DFT results

r2SCAN+U gives orthorhombic PdMnO4 (space group P2_12_12, No. 18) a net spin moment of 0.0 μB/atom.
r²SCAN gives tetragonal Ni2ScYSb2 (space group P-4m2, No. 115) a net spin moment of 0.0 μB/atom.
r2SCAN+U predicts that monoclinic V2MgCuO7 (space group P2/c, No. 13) has a net spin moment of 0.0 μB/atom.
r2SCAN+rVV10 predicts that tetragonal SnKAsTe (space group P4/mbm, No. 127) has a net spin moment of 0.0 μB/atom.
r²SCAN gives TiTc2Al (space group Fm-3m) a net spin moment of 0.0 μB/atom.
r2SCAN+rVV10 predicts that rhombohedral ordered PbTe0.5Se0.5 (space group R-3m, No. 166) has a net spin moment of 0.0 μB/atom.
r2SCAN+rVV10 gives rhombohedral Y4Ca2Te5Cl2 (space group R-3m, No. 166) a net spin moment of 0.0 μB/atom.
r2SCAN+rVV10 predicts that AsTe2 (space group C2) has a net spin moment of 0.0 μB/atom.
optB86b-vdW gives tetragonal Bi5Pb4Pd2 (space group I4/mmm, No. 139) a net spin moment of 0.0 μB/atom.
r²SCAN predicts that cubic BeCoFe2 (space group F-43m, No. 216) has a net spin moment of 1.6 μB/atom.
r²SCAN predicts that hexagonal Ti6Si2B (space group P-62m, No. 189) has a net spin moment of 0.0 μB/atom.
r2SCAN+U+rVV10 predicts that tetragonal CuKCl4 (space group I4/mcm, No. 140) has a net spin moment of 0.0 μB/atom.
r2SCAN+rVV10 predicts that monoclinic VTiSrTl5S8 (space group P2_1, No. 4) has a net spin moment of 0.0 μB/atom.
r²SCAN gives trigonal AlZn2Rh3 (space group P-3m1, No. 164) a net spin moment of 0.0 μB/atom.
r2SCAN+rVV10 predicts that Ra3PbO (space group P63/mmc) has a net spin moment of 0.0 μB/atom.
r2SCAN+U predicts that Bi2Ti2O7 (space group P41212) has a net spin moment of 0.0 μB/atom.
r2SCAN+rVV10 gives tetragonal Be4Si2CN4 (space group I-4m2, No. 119) a net spin moment of 0.0 μB/atom.
r2SCAN+rVV10 predicts that tetragonal SnZnTl2Te4 (space group I-42m, No. 121) has a net spin moment of 0.0 μB/atom.
HSE06 gives alpha-Zn3P2 (space group P4_2/nmc, No. 137) a net spin moment of 0.0 μB/atom.
r²SCAN gives tetragonal ordered In0.5Ga0.25Al0.25P (space group I-42m, No. 121) a net spin moment of 0.0 μB/atom.
r2SCAN+rVV10 predicts that Sb2Te3 (space group C2/m) has a net spin moment of 0.0 μB/atom.
r2SCAN+U gives triclinic VCrMnO6 (space group P-1, No. 2) a net spin moment of 0.0 μB/atom.
r2SCAN+rVV10 gives orthorhombic VTaCs6Te8 (space group Pmn2_1, No. 31) a net spin moment of 0.0 μB/atom.
r2SCANh predicts that Hf3(CN2)F10 (space group C2/m) has a net spin moment of 0.0 μB/atom.